Simulation summary

compound & space group & case & functional & remark & result \\
\hline
dissociation of NH$_{2}$Cl into NHCl and H in the gas phase & - & - & r2SCAN-D4//ωB97X-D3(BJ) & not checked against measurements & BDE at 0 K 3.64 eV \\
ε-TaN(10$\bar{1}$1) surface reaction Ta(NH$_{2}$)F$_{2}$(ad) + H(ad) → Ta(NH$_{2}$)F(ad) + HF(ad) (N termination) & - & - & r2SCAN+rVV10//rev-vdW-DF2 & the same calculation in rev-vdW-DF2 missed its lab check; freeing the products takes more than this barrier; a reactant or product has no intact minimum & energy barrier measured from the isolated adsorbed reactants 2.95 eV \\
SiH(OH)-Si + HF$_{2}$⁻ reaction in water (Si–Si cleavage, (100)-like edge of the H-capped Si10 cage) & - & 3 extra explicit H2O, [etchant] = 1 M, associative pathway & PBE0-D3(BJ)/SMD//B3LYP-D4 & this method missed its lab check & ΔG(separated reactants → reactant complex) at 25 °C 13.6 kJ/mol; first transition-state Gibbs energy referenced to infinitely separated reactants (silicon–fluorine bond formation and 2 hydrogen transfers, 25 °C) 59.1 kJ/mol; G$_{rel}$ of the 1st intermediate (adduct, T = 25 °C, referenced to separated reactants) 42.8 kJ/mol; relative Gibbs energy ΔG of INT2 (bond cleaved, incoming group bound to the central atom, 25 °C, separated reactants as zero) 42.5 kJ/mol; Gibbs free energy of TS3 (H transfer) relative to the separated reactants at 25 °C 51.4 kJ/mol; ΔG of the product complex vs. separated reactants (25 °C) -48.9 kJ/mol \\
In-O bond breaking by OH⁻(aq) in In$_{2}$O$_{3}$ modeled as an In(OH)$_{2}$(H$_{2}$O)-OIn(OH)$_{2}$(H$_{2}$O) cluster & - & reactants plus 3 explicit H2O, etchant conc. 1 M, hydrolysis route & ωB97M-V/SMD//B3LYP-D4 & this method missed its lab check; the change with temperature is unreliable; the metal has fewer neighbors than in many solids, so may react far more easily than its film; the metal may hold too few waters; ωB97M-V's barriers on metals are below measured ones; forms with a further bridge, which can be much lower, were left out & Gibbs free energy of activation ΔG‡ at 80 °C for the greatest climb from the reactants or any previously reached minimum 26.8 kJ/mol; log10 of the per-bond transition state theory rate in s⁻¹ at 80 °C in 1 M etchant 8.9 \\
bare Ir(111) surface & - & Si atom (in C3H9Si; bonded to 3 C, and to Ir of the surface) of reacted SiHMe3 (split into C3H9Si (on Ir) and H (on Ir)), surface coverage 0.98 nm⁻² & r2SCAN+rVV10 & other products may be lower & r(Si-C) 1.88 Å; r(Si_ads–Ir_surf) 2.43 Å; height relative to the topmost heavy atom of the surface before adsorption 2.6 Å \\
the first transition state in the aqueous oxidation of the Ge-Ge bond of GeF3-GeH3 (a cluster model of germanium) by H2O2 & - & 3 further explicit waters, etchant at 1 mol/L, multistep oxidation; at this point: Ge-O forms, Ge-Ge breaks and H transfer & ωB97M-V/SMD//B3LYP-D4 & - & Ge-Ge Wiberg bond order (bond to the leaving group) 0.86; partial charge on the central Ge from IAO population analysis 1.46 e; IAO partial charge of the leaving germanium atom 0.38 e \\
rutile SnO$_{2}$ & - & Ta replacing Sn (Ta$_{Sn}$) & DD-RSH-CAM & - & nearest-neighbour distance d$_{NN}$ of Ta (neighbour: O), charge +1 1.99 Å; Ta off-site displacement, q = +1 0.00 Å \\
dried amorphous SiO2, with strained, exposed Si and 1.4 free OH per nm² & - & F atom (in F3Si; bonded to Si; one of 3 alike) of reacted SiF4 (split into F3Si (on O) and F (on Si)), coverage 0.69 per nm² & r2SCAN on r2SCAN+rVV10 geometries & one small patch, and a learned potential made the glass; the surface is metastable, as it has a lower form; other products may be lower & ground-state partial charge on F from Bader analysis -0.83 e; Bader charge of F with the core hole (hole charge included) -0.01 e; Bader electrons gained by the adsorbate upon core-hole creation (overestimates the charge transfer) 0.10; full span of initial-state F 1s XPS shifts within the set of like atoms (highest − lowest) 0.23 eV \\
amorphous-phase InGaZnO$_{4}$ & - & In atom (bonded to 5 O and 1 H; to 5 O without the defect; 1.96 Å from the defect) at interstitial H (charge -1; as H on metal; nearest metals In at 1.8 Å, In at 2.0 Å, Ga at 2.7 Å, Zn at 2.7 Å and Zn at 3.0 Å) & LAK on r2SCAN geometries & such values missed their lab check, which had only other elements; a learned potential made the glass; usually not the lowest form at this charge; includes a lasting rearrangement of the glass & ¹¹⁵In quadrupole coupling C_Q (eQV_zz/h) 144 MHz \\
fluorinated wurtzite ZnO(10$\bar{1}$0) with 11.9 F/nm² & - & reaction Zn* + 2 F* + SiBr4(g) → Zn vacancy + ZnFBr(g) + SiFBr3(g) at a top Zn atom (originally bonded to 4 F and 1 O), cell area 1.34 nm² & ωB97M-V//r2SCAN+rVV10 & r2SCAN+rVV10 missed its lab check on which materials etch; the surface is metastable, as it has a lower form & overall reaction energy per atom removed 1.28 eV \\
interstitial O in amorphous In-Ga-Zn oxide (In:Ga:Zn = 1:2:1) & - & at a site where it rests at charge 0 as a peroxide ion, with O bonded to Zn at 2.04 Å, Zn at 2.04 Å, Zn at 2.05 Å, and O bonded to Ga at 2.01 Å, In at 2.20 Å & DD-PBE0 & a learned potential made the glass; not checked against measurements, and a related check on crystals missed; a single hole may be bound too weakly; one site in one model; includes a lasting rearrangement of the glass & effective Hubbard correlation energy U of the defect -0.94 eV \\
gaseous LaCl2(OEt) & - & - & PBE0-D3(BJ) & - & r(La-Cl) between the central atom and the ligand 2.613 Å; r(La-O) between the central atom and the ligand 2.073 Å; IAO atomic charge at the La centre 1.22 e; QTAIM charge on the central La 2.12 e \\
one Mo atom on free-standing pristine monolayer 1H-WSe2 & - & at the transition state for passing through & r2SCAN+rVV10 & - & energy penalty for distorting the sheet 7.03 eV \\
Ge & Fd$\bar{3}$m & (111) ISF, ε$_{zz}$ = −3% (z ∥ plane normal), enthalpy at the corresponding fixed σ$_{zz}$ & HSE06 on r2SCAN geometries & not checked against measurements & planar fault energy 89.1 mJ/m² \\
the gas-phase dissociation WO2Me⁺ → WO2⁺ + CH3 & - & - & ωB97M-V//ωB97X-D3(BJ) & not checked against measurements & D(0 K) 3.53 eV \\
gas-phase dissociative electron attachment e⁻ + SiMe(OH)3 → SiMe(OH)2 + OH⁻ & - & - & PBE0-D3(BJ)//ωB97X-D3(BJ) & not checked against measurements & reaction threshold energy from thermochemistry at 0 K 3.99 eV \\